First-principles data

According to DFT (r2SCAN), a defect pair of carbon at the oxygen position and an interstitial hydrogen atom in cubic In2O3 (net spin 0 μB at charge +3 and 1 μB at charge +2, in a metastable form at charge +3) (remark: it has rearranged away from the named sites; one charge is never the lowest (negative U); from an extrapolated curve; such barriers missed their lab check, and real ones can be far lower) has a classical electron capture barrier at charge +3 from the configuration coordinate diagram of 0.00 eV and a nonradiative electron capture barrier in the Marcus approximation, charge state +3 before capture of 0.00 eV.

According to r2SCAN+rVV10, the band of the bend of OH bonded to Si (the higher in wavenumber of 2 such; one mode per cell) at the reacting site after the step Al-O-H* + Hf(NMe2)4 → Al-O-Hf(NMe2)3* + HNMe2 (earlier: AlMe3 monomer binds at O-H and loses Me as CH4, then H2O replaces the grafted group's Me with OH, releasing CH4 (twice)) on α-cristobalite SiO2(101) with 4.9 single silanols per nm² (1.6 nm² cell) (remark: such values missed their lab check in r2SCAN+rVV10; the product may have lower forms) has a harmonic frequency of 1379 cm^-1 and a harmonic freq. (deuterated, H → D) of 997 cm^-1.

According to DD-PBE0 on HSE06 geometries, a defect pair of lanthanum at the aluminum position and an interstitial copper atom in sapphire (Al2O3) (charge +3, spin 1, about C1 symmetry, nucleus: O with 1 Cu at 1.91 Å and 4 Al at 1.95 to 2.11 Å, 1.91 Å from the atom with the most spin) has a ¹⁷O hyperfine coupling (Axx + Ayy + Azz)/3 of -20.3 MHz, a ¹⁷O anisotropic HFCC A_aniso (A∥ = A_iso + 2A_aniso) of -15.5 MHz, a ¹⁷O CQ of -3.68 MHz and a ∫(ρ↑ − ρ↓) dV over the atom's Voronoi cell of 0.162 electrons.

At the HSE06 (partly with r2SCAN force constants) + T-matrix level, Ir on Si's site in diamond cubic Si (Fd-3m) (charge +1) (remark: not checked against measurements; from a small supercell, whose images affect the defect strongly) shows a lowest-lying phonon scattering resonance frequency, phase-shift derived, sharp or broad of 2.3 THz.

At the hybrid DFT (HSE06) level, the Cl adatom adsorbed above the outer S atomic plane of free-standing monolayer Janus 2H-MoSSe (remark: not checked against measurements) shows an E^f[D^0] with Cl2(g) as the reservoir of 0.73 eV.

According to PBEsol ΔSCF on r2SCAN+rVV10 geometries, a surface O atom (bonded to H and Hf, and to S of the adsorbate; accepting an H bond from O; 0.1 Å above the adsorbate-free surface's top heavy atom) beside intact adsorbed SF4 on monoclinic HfO2(-111) hydroxylated to 2.3 bridged and 2.3 terminal OH groups/nm² (coverage 0.76 per nm²) (remark: its lab check passed, but had no case like this; partly dissociated, with a bond stretched by over 18%; at best metastable, as a reacted form is lower) has an O 1s BE (vs. E_vac of the adsorbate-free surface, one-point calibration to experiment) of 537.23 eV and a ΔEB(O 1s) relative to the substrate line of 1.88 eV.

At the RPBE level, zirconium at the Σ5 (310)[001] symmetric tilt grain boundary in fcc aluminum (one solute atom per 1.01 nm²) (remark: only its sign in r2SCAN was checked against measurements; may depend on the cell's size) shows a Rice-Wang ΔW_sep per solute, no solute migration to a better surface site after cleavage (< 0 embrittling) of 1.09 eV.

At the HSE06 (partly with r2SCAN force constants) + T-matrix and Boltzmann transport level, rhenium at the magnesium position in rock-salt MgO (charge +2, 3 unpaired electrons, no free-carrier scattering, 1e20 defects/cm³) (remark: the same calculation in r2SCAN missed its lab check on dopants that give free carriers; the defect's scattering is probably a little low; leaves out scattering by the defect's spin or reorientation) shows a phonon thermal conductivity at 300 K with mean free paths limited to 20 nm by boundary scattering of 15.8 W/(m K), a phonon thermal conductivity at 300 K with mean free paths limited to 100 nm by boundary scattering of 23.3 W/(m K) and a phonon thermal conductivity at 300 K with mean free paths limited to 1000 nm by boundary scattering of 29.5 W/(m K).

According to optB88-vdW//rev-vdW-DF2, the reaction Ir(C2H4)2(Cp)* → Ir(cyclo[CCHCHCHCH])(C2H4)2* + H* on Ir(111) precovered with 5.6 CO per nm² (1.61 nm² cell) (remark: the same calculation in rev-vdW-DF2 missed its lab check on clean surfaces' barriers; any barrier to entering the layer is left out) has a transition-state energy referenced to the vapour-phase reactant of -0.66 eV.

At the DFT (r2SCAN) level, an O atom (bonded to 2 In and 1 Ga; 2.99 Å from the defect) at an O vacancy (charge +2; the missing O was bonded to 1 In and 2 Ga; nearest metals Ga at 2.0 Å, In at 2.6 Å, Zn at 2.8 Å, Ga at 2.8 Å and Ga at 3.2 Å) in low-density a-InGaZnO4 (ρ = 5.24 g/cm³) (remark: such values missed their lab check; a learned potential made the glass; includes a lasting rearrangement of the glass) shows a ¹⁷O quadrupole coupling constant (C_Q) of 3.81 MHz and a quadrupolar asymmetry parameter ηQ of 0.82.

At the r2SCAN+rVV10 level, germanium at the zinc position in tetragonal ordered Mg0.5Zn0.5Se (#115) (an ordered alloy) shows a d_min(Ge–Se), q = +2 of 2.38 angstrom and a Δr(Ge) from the lattice site, q = +2 of 0.01 angstrom.

At the r2SCAN+rVV10//rev-vdW-DF2 level, N2O adsorbed on Rh(111) precovered with 2.5 Me-amd per nm² (1.57 nm² cell, Me-amd: N,N'-dimethylacetamidinate) (remark: the same calculation in rev-vdW-DF2 missed its lab check on clean surfaces; the slab's lower magnetic state isn't used; the clean surface's cell may differ in width) shows a change in E_ads with respect to the pristine surface (positive = less strongly bound) of -0.30 eV.